| Formula | Space group | Case | Method | Remark | Isotropic ¹¹⁹Sn hyperfine coupling a [MHz] | Axial ¹¹⁹Sn hyperfine coupling b (A∥ = a + 2b) [MHz] |
|---|---|---|---|---|---|---|
| rutile tin(IV) oxide | P4₂/mnm, #136 | complex formed by substitutional nitrogen on the oxygen site and substitutional zinc on the tin site (NO–ZnSn), charge -2, spin 1/2, about C2v symmetry, nucleus: Sn with 6 O at 2.02 to 2.07 Å, 4.72 Å from the atom with the most spin | PBEsol on HSE06 geometries | the isotropic part lacks core polarization | 71.7 | 0.85 |